With DFT-r2SCAN, we obtain for orthorhombic ScHf2CuAu2Zn3 (space group Amm2) an absorption of a small sphere in water (400 to 700 nm) of 17 μm²/μm³ and an absorption of a small sphere in water (700 to 1350 nm) of 4.5 μm²/μm³.
With DFT-r2SCAN, we obtain for TiIr4Zn2Ga (space group P4/mmm) an absorption of a small sphere in water (400 to 700 nm) of 8.8 μm²/μm³ and an absorption of a small sphere in water (700 to 1350 nm) of 5.2 μm²/μm³.
With DFT-r2SCAN, we obtain for orthorhombic Zr3InS (space group Cmcm) an absorption of a small sphere in water (400 to 700 nm) of 16 μm²/μm³ and an absorption of a small sphere in water (700 to 1350 nm) of 5.4 μm²/μm³.
With DFT-r2SCAN, we obtain for trigonal SrY3Al8 (space group P3m1) an absorption of a small sphere in water (400 to 700 nm) of 12 μm²/μm³ and an absorption of a small sphere in water (700 to 1350 nm) of 5.4 μm²/μm³.
Calculations on orthorhombic La5MgCo2 (space group Immm) with DFT-r2SCAN yield an absorption of a small sphere in water (400 to 700 nm) of 17 μm²/μm³ and an absorption of a small sphere in water (700 to 1350 nm) of 5.1 μm²/μm³.
With DFT-r2SCAN, we obtain for hexagonal Y6PdSi2 (space group P-62m) an absorption of a small sphere in water (400 to 700 nm) of 17 μm²/μm³ and an absorption of a small sphere in water (700 to 1350 nm) of 7.3 μm²/μm³.
Calculations on monoclinic Mo3Ni2Pt4 (space group C2/m) with DFT-r2SCAN yield an absorption of a small sphere in water (400 to 700 nm) of 7.5 μm²/μm³ and an absorption of a small sphere in water (700 to 1350 nm) of 2.9 μm²/μm³.
With DFT-r2SCAN, we obtain for hexagonal Sc2AsSe (space group P63/mmc) an absorption of a small sphere in water (400 to 700 nm) of 13 μm²/μm³ and an absorption of a small sphere in water (700 to 1350 nm) of 12 μm²/μm³.
With DFT-r2SCAN, we obtain for orthorhombic Ti3Ir2Si3 (space group Cmcm) an absorption of a small sphere in water (400 to 700 nm) of 13 μm²/μm³ and an absorption of a small sphere in water (700 to 1350 nm) of 4.3 μm²/μm³.
With r²SCAN+U, we obtain for cubic Mn2Am2O7 (space group Fd-3m) an absorption of a small sphere in water (400 to 700 nm) of 10 μm²/μm³ and an absorption of a small sphere in water (700 to 1350 nm) of 16 μm²/μm³.
Calculations on monoclinic Ta3NbC (space group C2/m) with DFT-r2SCAN yield an absorption of a small sphere in water (400 to 700 nm) of 14 μm²/μm³ and an absorption of a small sphere in water (700 to 1350 nm) of 4.4 μm²/μm³.
Calculations on orthorhombic Ti3MoC3 (space group Cmcm) with DFT-r2SCAN yield an absorption of a small sphere in water (400 to 700 nm) of 12 μm²/μm³ and an absorption of a small sphere in water (700 to 1350 nm) of 5.4 μm²/μm³.
With DFT-r2SCAN, we obtain for Y2Zn3Ga (space group Pmm2) an absorption of a small sphere in water (400 to 700 nm) of 25 μm²/μm³ and an absorption of a small sphere in water (700 to 1350 nm) of 6.5 μm²/μm³.
With DFT-r2SCAN, we obtain for tetragonal CaAg2P2 (space group I4/mmm) an absorption of a small sphere in water (400 to 700 nm) of 11 μm²/μm³ and an absorption of a small sphere in water (700 to 1350 nm) of 6.8 μm²/μm³.
Calculations on triclinic ordered Mg2In2.5Ga0.5 (space group P-1) with DFT-r2SCAN yield an absorption of a small sphere in water (400 to 700 nm) of 4.9 μm²/μm³ and an absorption of a small sphere in water (700 to 1350 nm) of 1.4 μm²/μm³.
With DFT-r2SCAN, we obtain for IrAl3 (space group P63/mmc) an absorption of a small sphere in water (400 to 700 nm) of 8.1 μm²/μm³ and an absorption of a small sphere in water (700 to 1350 nm) of 5.3 μm²/μm³.
Calculations on rhombohedral Ca2Pd3Zn (space group R-3m) with DFT-r2SCAN yield an absorption of a small sphere in water (400 to 700 nm) of 23 μm²/μm³ and an absorption of a small sphere in water (700 to 1350 nm) of 4.3 μm²/μm³.
Calculations on orthorhombic La5CoAl2 (space group Pbam) with DFT-r2SCAN yield an absorption of a small sphere in water (400 to 700 nm) of 17 μm²/μm³ and an absorption of a small sphere in water (700 to 1350 nm) of 5.0 μm²/μm³.
Calculations on tetragonal ScIr2Ga (space group P4/mmm) with DFT-r2SCAN yield an absorption of a small sphere in water (400 to 700 nm) of 13 μm²/μm³ and an absorption of a small sphere in water (700 to 1350 nm) of 5.0 μm²/μm³.
Calculations on orthorhombic La2PtAgGe4 (space group Amm2) with DFT-r2SCAN yield an absorption of a small sphere in water (400 to 700 nm) of 16 μm²/μm³ and an absorption of a small sphere in water (700 to 1350 nm) of 5.2 μm²/μm³.
Calculations on NiIr2Pt (space group I-4m2) with DFT-r2SCAN yield an absorption of a small sphere in water (400 to 700 nm) of 7.7 μm²/μm³ and an absorption of a small sphere in water (700 to 1350 nm) of 1.9 μm²/μm³.
Calculations on monoclinic Mg8Pd2Bi (space group C2/m) with DFT-r2SCAN yield an absorption of a small sphere in water (400 to 700 nm) of 17 μm²/μm³ and an absorption of a small sphere in water (700 to 1350 nm) of 3.9 μm²/μm³.
With DFT-r2SCAN, we obtain for Heusler Ru2MnGa (space group Fm-3m) an absorption of a small sphere in water (400 to 700 nm) of 9.3 μm²/μm³ and an absorption of a small sphere in water (700 to 1350 nm) of 3.2 μm²/μm³.
Calculations on CaYNi2In4 (space group Amm2) with DFT-r2SCAN yield an absorption of a small sphere in water (400 to 700 nm) of 16 μm²/μm³ and an absorption of a small sphere in water (700 to 1350 nm) of 6.4 μm²/μm³.
Calculations on orthorhombic La2Ni5Zn5 (space group Pmmm) with DFT-r2SCAN yield an absorption of a small sphere in water (400 to 700 nm) of 21 μm²/μm³ and an absorption of a small sphere in water (700 to 1350 nm) of 5.2 μm²/μm³.
Calculations on VTcSe4 (space group Cm) with r²SCAN+rVV10 yield an absorption of a small sphere in water (400 to 700 nm) of 7.9 μm²/μm³ and an absorption of a small sphere in water (700 to 1350 nm) of 4.2 μm²/μm³.
Calculations on tetragonal La2RhAu3Ge4 (space group P-4m2) with DFT-r2SCAN yield an absorption of a small sphere in water (400 to 700 nm) of 18 μm²/μm³ and an absorption of a small sphere in water (700 to 1350 nm) of 6.5 μm²/μm³.
Calculations on monoclinic AgZn5Al (space group C2/c) with DFT-r2SCAN yield an absorption of a small sphere in water (400 to 700 nm) of 6.8 μm²/μm³ and an absorption of a small sphere in water (700 to 1350 nm) of 2.8 μm²/μm³.
With DFT-r2SCAN, we obtain for Mg5Pd6Al (space group Immm) an absorption of a small sphere in water (400 to 700 nm) of 36 μm²/μm³ and an absorption of a small sphere in water (700 to 1350 nm) of 2.4 μm²/μm³.
With DFT-r2SCAN, we obtain for Sc3Ga3Al2 (space group Cmcm) an absorption of a small sphere in water (400 to 700 nm) of 15 μm²/μm³ and an absorption of a small sphere in water (700 to 1350 nm) of 5.5 μm²/μm³.
With DFT-r2SCAN, we obtain for tetragonal BaAg6Ga2 (space group P4/mmm) an absorption of a small sphere in water (400 to 700 nm) of 21 μm²/μm³ and an absorption of a small sphere in water (700 to 1350 nm) of 4.8 μm²/μm³.
Calculations on orthorhombic TaNb12Sn3 (space group Pmmm) with DFT-r2SCAN yield an absorption of a small sphere in water (400 to 700 nm) of 12 μm²/μm³ and an absorption of a small sphere in water (700 to 1350 nm) of 3.7 μm²/μm³.